GGA-PBEsol gives RuW (space group Pmma) a D(E) averaged from about 0.2 eV below to about 0.2 eV above E$_F$ of 1.056 states/eV per atom and a mean Fermi velocity ⟨v$_F$⟩ of 3.775 10⁵ m/s. r2SCAN+D3(BJ) predicts that SeTe2 (space group P1) (-1% biaxial strain in the (001) plane) has an energy relative to the unstrained structure of 1.411 meV per atom and an average in-plane stress (tensile positive) of -0.745 GPa.